Computed values

IrPtNi2Si4 in Pm by SevenNet-0 (machine-learned potential) -> K_0 180 GPa
hexagonal Sr3SSe2 in P-6m2, #187 by PET-OMat-S+D3(BJ) (machine-learned potential) -> K_0 45 GPa
hexagonal NbPbS2 in P63/mmc, #194 by LDA -> K_0 86 GPa
WMo3N4 in C2/m by PET-OMAD-S (machine-learned potential) -> K_0 348 GPa
PbSnO3 in Cmcm by MACE-MPA-0+D3(BJ) (machine-learned potential) -> K_0 87 GPa
La2Rh2Li in P4/mbm by PET-OMAD-S (machine-learned potential) -> K_0 68 GPa
orthorhombic TaTi3Si2Ge2 in Pmmm, #47 by PET-OMAD-S (machine-learned potential) -> K_0 139 GPa
CoNiGe4 in R-3m by PET-OMat-S (machine-learned potential) -> K_0 123 GPa
tetragonal Pr2MnN2Cl2 in I4/mmm, #139 by MACE-MPA-0 (machine-learned potential) -> K_0 59 GPa
tetragonal MoMnAl in I4mm, #107 by PET-OMat-S (machine-learned potential) -> K_0 193 GPa
hexagonal Na3Sb in P63/mmc, #194 by r2SCAN -> K_0 21 GPa
hexagonal B2NP in P-6m2, #187 by optB88-vdW -> K_0 90 GPa
simple cubic Bi by SevenNet-l3i5 (machine-learned potential) -> K_0 50 GPa; vs experimental value: Bi (I, R-3m): bulk modulus = 31.5 GPa
InGa6YN8 in P-42m by GFN1-xTB (tight binding) -> K_0 95 GPa
cubic Si7Ge in P-43m, #215, at the lattice parameters of SnSi7 by r2SCAN -> K_0 71 GPa
rhombohedral Hg5S3Se2 in R3m, #160 by MACE-MPA-0 (machine-learned potential) -> K_0 44 GPa